Calculated properties

an O vacancy near the interface of amorphous Al2O3 on bixbyite In2O3(001), 0.1 Å into the bixbyite In2O3 from interface 2, at a site bonded to 1 Al + 2 In
functional: hybrid DFT (HSE06)
remark: one site in one model; a metastable level; this method missed its lab check; includes rebonding
vertical level above valence band of bixbyite In2O3 (charge 0 to +1): 1.17 eV
structural relaxation energy after vertical charging, q = 0 to q = +1: 1.34 eV
mass-weighted distortion ΔQ (+1/0): 11.6 amu^½ Å